RPBE//rev-vdW-DF2 predicts that the reaction Mo(CH2CHCH2)(Cp)* → Mo(Cp)* + CH2CHCH2* on Mo(111) (remark: the barrier may be too low, as DFT didn't follow the whole path) has an activation barrier relative to the adsorbed reactant of 0.50 eV.
transition-state theory on r2SCAN+rVV10 predicts that the reaction C3H9Si* + H2O → C3H10OSi + H* at a full inhibitor layer of methoxytrimethylsilane (bound by SiMe3(OMe) + H* → SiC3H9* + CH4O; 2.5 per nm²) on amorphous HfO2 with 6.7 OH per nm² (1.19 nm² cell, gas at 10 Pa) (remark: this method missed its lab check on layers' densities and losses; one patch of a glass that a learned potential made; with estimated vibrations) has a log10 of the net turnover frequency in s⁻¹ at 150 °C, neglecting competing reactions of -13.2, a log10 of the net turnover frequency in s⁻¹ at 250 °C, neglecting competing reactions of -10.6, a log10 of the net turnover frequency in s⁻¹ at 350 °C, neglecting competing reactions of -8.8 and a log10 of the net turnover frequency in s⁻¹ at 450 °C, neglecting competing reactions of -7.5.
r2SCAN meta-GGA predicts that interstitial H in bixbyite diindium trioxide [Ia-3] (charge +1) has a Bader atomic charge at a single O site (distance to defect centre: 1.0 Å) of -1.35 e, a Bader atomic charge at a single O site (distance to defect centre: 1.8 Å) of -1.31 e, a Bader atomic charge at a single In site (distance to defect centre: 2.3 Å) of 1.92 e, an avg. Bader charge (2 O sites, 2.6 Å from defect center) of -1.29 e, an avg. Bader charge (2 In sites, 2.6 Å from defect center) of 1.93 e and a Bader atomic charge at a single O site (distance to defect centre: 2.9 Å) of -1.28 e.
HSE06 on r2SCAN geometries gives an O atom (bonded to 2 In and 1 Ga; 3.91 Å from the defect) at an O vacancy (charge +2; the missing O was bonded to 2 In, 1 Ga and 1 Zn; nearest metals In at 2.4 Å, In at 2.5 Å, Zn at 2.5 Å, Ga at 2.9 Å and Ga at 3.4 Å) in amorphous InGaZnO4 (cooled at 3 K/ps) (remark: such values missed their lab check; a learned potential made the glass) a ¹⁷O C_Q of 5.89 MHz.
RPBE//rev-vdW-DF2 predicts that the formation of AlCl2* and Cl* from AlCl3* on the Al/Ni-terminated NiAl(110) slab with Al preadsorbed at an areal density of 12.8 nm⁻² (0.94 nm² cell) (remark: the barrier may be too high, as the path starts above the reactants' lowest state; the surface itself rearranges) has an activation barrier relative to the adsorbed reactant of 0.56 eV, an ETS relative to the gas-phase reactant of -0.40 eV and a ΔETS relative to the clean surface (gas-phase reference for both) of -0.08 eV.
PBE0-D3(BJ)//ωB97X-D3(BJ) gives OH⁻ formation from gaseous WF4(OH) by electron-induced ion-pair dissociation, leaving WF4⁺ (remark: not checked against measurements) a thermochemical threshold at 0 K of 11.27 eV.
r2SCAN+rVV10 predicts that a freestanding (11-20)-oriented α-Ga2O3 (corundum structure, R-3c) film 6 cation layers thick (indexed on a 5.0 × 5.0 × 13.4 Å cell, with 4 H2O taken up on each face per 39 Å² cell) (remark: this method missed its lab check) has a surface energy per unit area (mean of both faces, relative to the crystal and free H2O at 0 K) of -0.51 J m-2 and a ΔE per adsorbed H2O with respect to the clean film (negative when adsorption is favored) of -1.457 eV.
HSE06 on r2SCAN geometries predicts that an O atom (bonded to 3 In and 1 Zn; 3.37 Å from the defect) at an O vacancy (charge +2; the missing O was bonded to 4 In; nearest metals In at 2.1 Å, In at 2.2 Å, In at 2.4 Å, In at 2.8 Å and In at 3.6 Å) in amorphous In-Zn oxide (In:Zn = 5:1) (remark: such values missed their lab check; a learned potential made the glass) has a ¹⁷O C_Q of -2.51 MHz.